Simulation summary

* ZrSi₂N₄ [#11]: MACE-MPA-0+D3(BJ) (machine-learned potential) formation energy from the elements -1.17 eV per atom